Simulation summary

| Crystal | Symmetry | Functional | Remark | B/G | Speed of sound (longitudinal) [km/s] | Shear-wave speed c$_{s}$ [km/s] | Average speed of sound [km/s] | Debye temp. [K] | Glass limit of κ$_{lat}$ [W/(m·K)] |
|---|---|---|---|---|---|---|---|---|---|
| Ga$_{4}$ZnCu$_{3}$La$_{2}$ | P-4m2 | DFT-r2SCAN | metallic, and in good metals electrons carry most of the heat | 1.98 | 4.57 | 2.51 | 2.80 | 314 | 0.76 |